a near-interface Si dangling bond with two C and one N back-bonds at nitrided SiO2 on 4H-SiC(11-20) (0.6 Å into the 4H-SiC from interface 2, total charge 0, reaction: Si• + NH3 → Si-NH2 + H) was studied in RPBE (remark: one path at one site in one model; the bonds that change differ from those named; not checked against measurements), where its forward activation energy equals 1.73 eV, its reverse energy barrier equals 0.33 eV and its energy of reaction (final minus initial state) equals 1.40 eV.